{"formula": "orthorhombic ordered Ga0.4Al0.6P0.6As0.4", "sg": "Imm2", "case": "neutral interstitial phosphorus, 30-atom cell", "xc": "MS2", "net spin magnetic moment per cell [μB]": 1, "maximum spin magnetic moment on a single atom [μB]": 0.135}
{"formula": "rhombohedral PbSnSTe", "sg": "R3m", "case": "neutral tellurium-site vacancy, 28-atom cell", "xc": "PW91", "remark": "doubtful", "net spin magnetic moment per cell [μB]": 0.250, "maximum spin magnetic moment on a single atom [μB]": 0.037}
{"formula": "monoclinic Mg2ZnO3", "sg": "P2/m", "case": "substitutional lithium on the zinc site, 1 in 8", "xc": "GGA-PBEsol", "remark": "doubtful: the moment doesn't fit the electron count, so bands are partly filled on this k-mesh", "net spin magnetic moment per cell [μB]": 0.890, "maximum spin magnetic moment on a single atom [μB]": 0.067}
{"formula": "cubic ordered Na0.25Li0.75H", "sg": "Pm-3m", "case": "neutral sodium-site vacancy, 32-atom cell", "xc": "PW91", "remark": "doubtful", "net spin magnetic moment per cell [μB]": 0.000, "maximum spin magnetic moment on a single atom [μB]": 0.000}
{"formula": "rhombohedral Li2NbBiO6", "sg": "R3", "case": "substitutional titanium on the niobium site, 1 in 4", "xc": "GGA-PBE", "remark": "doubtful", "net spin magnetic moment per cell [μB]": 0.999}
{"formula": "cubic Y2O3", "sg": "Ia-3", "case": "Ti substituting for Y (site 2 of 2), 1 in 16", "xc": "GGA-PBEsol", "net spin magnetic moment per cell [μB]": 1, "maximum spin magnetic moment on a single atom [μB]": 0.843}
{"formula": "α-quartz silica", "sg": "P3221", "case": "substitutional silver on the silicon site, 1 in 9", "xc": "PBE+D3(BJ)", "net spin magnetic moment per cell [μB]": 1, "maximum spin magnetic moment on a single atom [μB]": 0.212}
{"formula": "tetragonal CuAgAl2Se4", "sg": "I-4", "case": "neutral copper-site vacancy, 32-atom cell", "xc": "PBE+D3(BJ)", "remark": "doubtful", "net spin magnetic moment per cell [μB]": 0.002, "maximum spin magnetic moment on a single atom [μB]": 0.000}
{"formula": "tetragonal ordered Cd0.5Zn0.5C2N2S2", "sg": "I-4", "case": "neutral nitrogen-site vacancy, 28-atom cell", "xc": "GGA-PBEsol", "net spin magnetic moment per cell [μB]": 0.999, "maximum spin magnetic moment on a single atom [μB]": 0.336}
{"formula": "LiBeAs", "sg": "P4/nmm", "case": "Se substituting for As, 1 in 8", "xc": "GGA-PBE", "remark": "doubtful", "net spin magnetic moment per cell [μB]": 0.106, "maximum spin magnetic moment on a single atom [μB]": 0.003}
{"formula": "hexagonal ordered InSe0.5S0.5", "sg": "P-6m2", "case": "substitutional silicon on the indium site (next to 1 In and 3 Se), under +0.8% of biaxial strain in the (0001) plane, 6.25% Si", "xc": "HSE", "remark": "doubtful", "net spin magnetic moment per cell [μB]": 0.000, "maximum spin magnetic moment on a single atom [μB]": 0.000}
{"formula": "trigonal ordered GaTe0.25Se0.625S0.125", "sg": "P3m1", "case": "substitutional bromine on the tellurium site (site 2 of 2), 16.7% Br", "xc": "optB88-vdW", "remark": "doubtful", "net spin magnetic moment per cell [μB]": 0.264, "maximum spin magnetic moment on a single atom [μB]": 0.030}